DFT-PBEsol run on barium chromium fluoride BaCrF6 in R-3m, -0.5% (0001) biaxial strain (remark: without LO-TO splitting) finished: top zone-centre optical mode = 607 1/cm
DFT-r2SCAN run on B3PAsSb in Cm finished: directionally averaged hole effective mass (harmonic mean) = 0.240 m0, G_VRH = 127.1 GPa, Hill Young's modulus EH = 290.3 GPa, Hill-averaged Poisson ratio = 0.142, Vickers hardness HV from an empirical formula = 19.19 GPa
HISS run on HfAuCuIn in F-43m finished: calculated Eg = 0.00 eV
DFT-r2SCAN run on HgSc2SeTe3 in P1, on the lattice of HgAl2SeTe3 finished: lowest zone-center optical phonon frequency (negative if imaginary) = 25.16 1/cm
MACE-MPA-0 (machine-learned potential) run on Nb3VRu2 in Pm finished: highest Γ-point phonon frequency of the simulation cell = 275.0 1/cm, mixing energy relative to V2Ru and Nb2Ru in the I4/mmm structure = 26.03 meV atom⁻¹
DFT-PBEsol run on Li2ThBr2I4 in C2/m finished: εs = 8.2
HSE03+SOC run on Hf2ZrZn3Al6 intermetallic in C2/m finished: volume per atom = 16.7 Å3/atom
LAK run on niobium chromium carbide Nb3CrC4 in Pm-3m, +1% (001) biaxial strain finished: DOS within ~0.2 eV of EF = 0.287 states/eV per atom, spin polarization near EF = -1.82 %, highest spin magnetic moment among all atomic sites = 2.555 μ_B